We ran HSE03 on the (11-20) surface of MgPb2S2Se (P3m1) (6.1 Å film) and found that its calculated E<sub>g</sub> is 1.2 eV.

When a (10-10)-oriented surface of intermetallic Pd<sub>2</sub>AuZn<sub>6</sub> (P-62m, no. 189) (12.7 Å film) is calculated with GGA-PBEsol, the calculated E<sub>g</sub> is 0.0 eV.

When a free-standing 2D crystal of cobalt(II) selenide (R-3m, no. 166) (2 layers) is calculated with DFT-LDA, the calculated E<sub>g</sub> is 0.0 eV.

When intermetallic MgLa<sub>2</sub>Al (P4/mmm, no. 123) is calculated with HSE, the calculated E<sub>g</sub> is 0.0 eV.